hydroxylated α-Al2O3(0001), with 15.3 bridging OH per nm², band of the rock of CH3 bonded to C (mixed with the twist of CH2 bonded to C and Zn; the higher in wavenumber of 2 such; one mode per cell) at the reacting site after the step O-SiMe3* + ZnEt2 → O-ZnEt* + SiMe3Et (earlier: SiMe3(NMe2) binds at O-H and loses NMe2 as HNMe2), 1.4 nm² cell by r2SCAN+rVV10 (remark: not checked against measurements; the product may have lower forms) → infrared intensity per cell for polarization perpendicular to the surface 0.0 km/mol
α-cristobalite SiO2(101) with 4.9 single silanols per nm², band of the rock of CH3 bonded to C (mixed with the rock of CH2 bonded to C and N; the 4th highest in wavenumber of 7 such; 3 modes per cell) at the reacting site after the step O-H* + Hf(NEt2)4 → O-Hf(NEt2)3* + HNEt2, 1.6 nm² cell by PBEsol (remark: not checked against measurements; the product may have lower forms; rough, from few k-points) → integrated IR absorption intensity per cell, summed over both in-plane polarisations 27 km/mol
(101̄0) face of beta-Si₃N₄ carrying 4.5 NH₂ sites and 4.5 NH sites per nm², band of the N-H stretch of NH bonded to two Si (2 modes per cell) at the reacting site after the step N-H* + Hf(NMe2)4 → N-Hf(NMe2)3* + HNMe2, 1.3 nm² cell by PBEsol (remark: not checked against measurements; the product may have lower forms; rough, from few k-points) → integrated IR absorption intensity per cell, summed over both in-plane polarisations 12 km/mol
a-InGaZnO₄ surface at a coverage of 6.9 OH/nm², band of the antisymmetric deformation of CH3 bonded to C (4 modes per cell) at the reacting site before the step O-AlMe(OiPr)* + H2O → O-Al(OH)(OiPr)* + CH4 (earlier: AlMe2(OiPr) monomer binds at O-H and loses Me as CH4), 1.2 nm² cell by PBEsol (remark: not checked against measurements; one small patch, and a learned potential made the glass; rough, from few k-points) → integrated IR absorption intensity per cell, summed over both in-plane polarisations 6.2 km/mol